Computed values

- CrAsSe (space group P2_13): DFT-PBEsol bulk modulus 100 GPa
- B4PAs2Sb (11-20) (space group R3m), 5.1 Å slab: DFT-PBEsol work function 5.40 eV
- GeAsSe (space group C2/m): HSE06+D3 calculated band gap 1.20 eV
- SrCo2PAs (space group I4mm): MACE-MPA-0 (machine-learned potential) shear modulus (Hill average) 36.68 GPa, Young's modulus (Hill average) 96.31 GPa, elastic constant C11 157.8 GPa, elastic constant C12 53.80 GPa, elastic constant C13 63.89 GPa, elastic constant C33 104.5 GPa
- MnAl5 (space group P-62m), (10-10) surface, 16.2 Å film: DFT (LDA) calculated band gap 0.00 eV
- Zr2Ni12Si7 (space group P-3): PBEsol+DMFT largest lasting moment of a d shell in the paramagnet 0.063 μB, largest instantaneous moment of a d shell 0.991 μB
- MgHf5Ir6 (001) (space group Immm), 13.0 Å slab: DFT-PBEsol surface energy 2.18 J/m2
- W2AlGaSe8 (space group Cm): DFT-r2SCAN elastic Debye temperature 259.1 K
- GdSi (space group Pnma), (010) surface, 5.8 Å film: HISS magnetic moment 3.71 μB/atom
- Ta2O5 (space group Cmmm), Se substituting for O (site 3 of 3), 1 in 30: WC (remark: doubtful: it includes the strain energy of another functional's geometry) substitution energy 4.71 eV
- Hf2Zn3In (space group Fmmm), neutral missing Hf atom (next to 2 Hf, 2 In and 10 Zn), 36-atom supercell, referenced to the pure elements: r2SCAN+SOC (remark: doubtful: it includes the strain energy of another functional's geometry) formation energy 2.27 eV
- Ru15Rh (space group Amm2): optB88-vdW density of states within about 0.4 eV of the Fermi level 0.838 states/eV per atom
- LuLaO2 (space group R-3m), (11-20) surface, 8.4 Å film: DFT-HSE06 calculated band gap 0.00 eV
- Hg2Zn6S5Se3 (space group P3m1), P-for-S substitution (site 4 of 5), 1 in every 15 substituted: DFT-r2SCAN substitution energy 2.30 eV
- HfZrMoZn (110) (space group P4mm), 9.5 Å slab: r2SCAN+SOC work function 4.36 eV
- dinickel germanide (space group P6_3/mmc), Cr-for-Ge substitution, Cr doping level: 16.7%: PBEsol+SOC density of states within about 0.4 eV of the Fermi level 0.738 states/eV per atom, net spin moment of the cell 3.14 μB, largest spin moment on one atom 2.625 μB, largest orbital moment on one atom, in size 0.012 μB
- V3Mo3Sb2 (10-10) (space group R32), 10.1 Å slab: DFT-r2SCAN work function 4.13 eV
- CaMgLaAg (space group P4mm), Cd substituting for Mg, 1 in 8: DFT-PBEsol density of states within about 0.4 eV of the Fermi level 0.848 states/eV per atom
- Cu4ZrS4 (space group I-42m): DFT-HSE06 calculated band gap 2.91 eV
- BaPt3 (10-10) (space group R-3m), 6.6 Å slab: DFT-PBEsol density of states within about 0.2 eV of the Fermi level 0.703 states/eV per atom
- TiAl3-type Pd3In (space group I4/mmm), Sb-for-Pd substitution (site 2 of 2), 1 in every 24 substituted: PET-OMat-S (machine-learned potential) substitution energy 0.44 eV
- Fe9Al2Ga (space group P-3m1): DFT-r2SCAN density of states within about 0.4 eV of the Fermi level 0.454 states/eV per atom, spin polarisation near the Fermi level -45.85 %, shear modulus (Hill average) 44.99 GPa, Young's modulus (Hill average) 124.0 GPa, largest spin moment on one atom 2.579 μB, energy of mixing from Fe3Ga and Fe3Al in the Pm-3m structure 1.337 meV/atom
- Cd4HgS5 (space group Imm2): PET-MAD-S 1.6 (machine-learned potential) shear modulus (Hill average) 13.73 GPa, Young's modulus (Hill average) 38.23 GPa, Poisson's ratio (Hill average) 0.392, longitudinal speed of sound in a polycrystal 3.835 km/s, transverse speed of sound in a polycrystal 1.614 km/s, elastic Debye temperature 184.5 K
- HfZr2Ti5N4 (space group Pmm2), Nb-for-Ti substitution (site 4 of 4), 1 in every 15 substituted: DFT-HSE06 (remark: doubtful: it includes the strain energy of another functional's geometry) substitution energy 0.48 eV
- MgYPd2 (space group P4/mmm): DFT-r2SCAN density of states within about 0.2 eV of the Fermi level 0.373 states/eV per atom, mean Fermi velocity 7.164 10⁵ m/s
- Co5Al3Ga3 (space group Imm2): MACE-MPA-0 (machine-learned potential) bulk modulus 161 GPa
- vysotskite (palladium(II) sulfide) (space group P4_2/m), Mg-for-Pd substitution (site 2 of 3), 1 in every 16 substituted: r2SCAN+rVV10 substitution energy -1.49 eV
- Zr2Mo2C3 (space group R3m), neutral missing Mo atom (3-fold site), periodic cell with 28 atoms: DFT-r2SCAN density of states within about 0.4 eV of the Fermi level 0.479 states/eV per atom
- VPd11 (010) (space group Cmmm), 17.4 Å slab: DFT-r2SCAN surface energy 1.68 J/m2
- monoclinic yttrium(III) oxide (space group C2/m): DFT-HSE06 calculated widest gap near the Fermi level 5.664 eV, calculated gap between filled and empty levels 5.664 eV [lab value: Y2O3 (cubic, Ia-3): band gap 5.6 eV]
- ZrSe2Br2 (space group C2/m): r2SCAN+D3(BJ) calculated widest gap near the Fermi level 1.379 eV, calculated gap between filled and empty levels 1.379 eV
- SnGeSTe (space group Pm), two-dimensional crystal, thickness 1 layer: DFT-HSE06 electron effective mass 0.20 m_e